crystal & symmetry & case & method & strain energy [meV per atom] & mean biaxial stress (tension positive) [GPa] \\
\hline
BrCl$_3$CsOV & P1 & (100) in-plane biaxial strain of +2% & DFT (r2SCAN) & 0.880 & 0.236 \\
AgAlO$_2$ & P6$_3$/mmc & (11$\bar{2}$0) in-plane biaxial strain of +0.75% & GAM & 1.155 & 2.411 \\
O$_2$Te & C2 & (100) in-plane biaxial strain of +1.5% & r²SCAN+SOC & 1.288 & 0.851 \\
GaMg$_2$N$_4$P & Pmn2$_1$ & (001) in-plane biaxial strain of -1.6% & PET-OMat-S (machine-learned potential) & 6.220 & -5.668 \\